Simulation summary

an unsupported orthorhombic SnO2(001) film (α-PbO2 type, Pbcn, 10 cation layers) (indexed on a 4.7 × 5.7 × 5.2 Å cell, bare) was studied in r²SCAN+rVV10 (remark: not checked against measurements; the k-mesh can miss a band edge), where its Eea relative to the bulk conduction-band edge (mean of both sides) equals 6.17 eV.
a substrate-free HfO2 film 8 cation layers thick, cut parallel to the (112) plane of the tetragonal P42/nmc crystal (indexed on a 3.6 × 3.6 × 5.2 Å cell, with 1 × (O added as a peroxide) on each face per 36 Å² cell) was studied in HSE06 on r²SCAN+rVV10 geometries (remark: not checked against measurements; the k-mesh can miss a band edge), where its Eea relative to the bulk conduction-band edge (mean of both sides) equals 2.07 eV.
Within one-shot HSE06 on r²SCAN+rVV10 orbitals and geometries, a vacuum-separated Hf0.5Zr0.5O2 (011) slab containing 8 cation layers and constructed from the monoclinic structure (space group P21/c) (Hf and Zr in alternate planes, with 1 × (3 O replaced by 2 N) on each face per 38 Å² cell) (remark: not checked against measurements; the k-mesh can miss a band edge) is found to have an EA (bulk band edge, higher-vacuum-level surface) of 0.64 eV and an electron affinity (EA) based on the bulk conduction band edge, on the side where the vacuum level is lower of 0.60 eV.
a freestanding (100)-oriented film of rocksalt AlN (Fm-3m, 8 cation layers thick) (2×2 cell, with 2 HF taken up on each face per 32 Å² cell) was studied in r²SCAN+rVV10 (remark: not checked against measurements; it may have no barrier to the lower form; sensitive to the arrangement of H; only metastable; the k-mesh can miss a band edge), where its Eea relative to the bulk conduction-band edge (mean of both sides) equals 2.29 eV.
Within one-shot HSE06 on r²SCAN+rVV10 orbitals and geometries, a free-standing rutile (P42/mnm) TiO2(110) slab with 6 cation layers (2×1 cell, bare, doped with 1 Ca for Ti and 1 O vacancy per 38 Å² cell, dopants in the second cation layer) (remark: not checked against measurements; includes a move of the O vacancy to the surface; one-shot gaps come out too wide in this compound; the k-mesh can miss a band edge) is found to have an electron affinity of the surface near the dopants of 4.04 eV, an E_vac − E_CBM at the far surface of 4.35 eV and a calculated electronic band gap (counting any surface states) of 3.98 eV.
Within one-shot HSE06 on r²SCAN+rVV10 orbitals and geometries, a substrate-free film with 10 layers of cations cut parallel to (010) from a theta-phase Al2O3 crystal (C2/m) (indexed on a 11.8 × 2.9 × 5.6 Å cell, with 3 HF taken up on each face per 64 Å² cell) (remark: not checked against measurements; sensitive to the arrangement of H; the k-mesh can miss a band edge) is found to have an Eea relative to the bulk conduction-band edge (mean of both sides) of 2.55 eV.
a free-standing rutile (P42/mnm) TiO2(110) slab with 6 cation layers (2×1 cell, bare, doped with 1 Hf for Ti per 38 Å² cell, dopants in the middle layers) was studied in one-shot HSE06 on r²SCAN+rVV10 orbitals and geometries (remark: not checked against measurements; one-shot gaps come out too wide in this compound; the k-mesh can miss a band edge), where its EA (higher-vacuum-level surface) equals 4.55 eV, its electron affinity Eea of the termination with the lower vacuum energy equals 4.33 eV and its calculated electronic band gap (counting any surface states) equals 3.85 eV.
Within HSE06 on r²SCAN+rVV10 geometries, a free-standing (110) film of 6 cation layers cut from tetragonal (P42/nmc) ZrO2 (indexed on a 3.6 × 3.6 × 5.2 Å cell, with 1 HCl taken up on each face per 26 Å² cell) (remark: not checked against measurements; it may have no barrier to the lower form; sensitive to the arrangement of H; only metastable; the k-mesh can miss a band edge) is found to have an EA (bulk band edge, higher-vacuum-level surface) of 2.94 eV and an electron affinity (EA) based on the bulk conduction band edge, on the side where the vacuum level is lower of 2.80 eV.
a free-standing (100) film of 6 cation layers cut from cubic (fluorite, Fm-3m) CeO2 (with 1 × (O replaced by NH) on each face per 29 Å² cell) was studied in one-shot HSE06 on r²SCAN+rVV10 orbitals and geometries (remark: not checked against measurements; sensitive to the arrangement of H; one-shot gaps come out too wide in this compound; the k-mesh can miss a band edge), where its electron affinity χ (two-surface average) equals 2.91 eV and its calculated electronic band gap (counting any surface states) equals 3.13 eV.
Within one-shot HSE06 on r²SCAN+rVV10 orbitals and geometries, a free-standing (110) film of 6 cation layers cut from rutile (P42/mnm) TiO2 (2×1 cell, bare, doped with 1 Ge for Ti per 38 Å² cell, dopants in the middle layers) (remark: not checked against measurements; one-shot gaps come out too wide in this compound; the k-mesh can miss a band edge) is found to have an electron affinity χ (two-surface average) of 4.51 eV and a calculated electronic band gap (counting any surface states) of 3.80 eV.
a free-standing rutile (P42/mnm) TiO2(110) slab with 6 cation layers (2×1 cell, bare, doped with 1 Be for Ti and 1 O vacancy per 38 Å² cell, dopants in the middle layers) was studied in one-shot HSE06 on r²SCAN+rVV10 orbitals and geometries (remark: not checked against measurements; one-shot gaps come out too wide in this compound; the k-mesh can miss a band edge), where its EA (higher-vacuum-level surface) equals 4.46 eV, its electron affinity Eea of the termination with the lower vacuum energy equals 4.36 eV and its calculated electronic band gap (counting any surface states) equals 4.03 eV.